- Ni3MgO4 (R-3m), under 6 GPa: PW91 magnetization M 0.0 μB per atom
- ordered Si0.5Ge0.5 (Imm2), biaxially strained by +1% in the (010) plane: PBEsol calculated band-gap energy 0.3 eV; vs observed: Si0.5Ge0.5 (alloy, amorphous): optical gap = 1.43 eV (film, hydrogenated a-Si,Ge:H, about 50 at.% Ge, magnetron sputtered, Tauc plot)
- BaSr2Nb3O9 (P4/mmm), +2.4% biaxial strain in the (110) plane, other dimensions held: PBEsol D(E) averaged from about 0.4 eV below to about 0.4 eV above E_F 0.252 states/eV per atom, average in-plane stress (σ_xx + σ_yy)/2 (tensile > 0) 9.128 GPa
- PdFe2Ru (P4/mmm): r2SCAN (remark: doubtful) D(E) averaged from about 0.4 eV below to about 0.4 eV above E_F 0.693 states/eV per atom, maximum atom-resolved spin moment 3.408 Bohr magnetons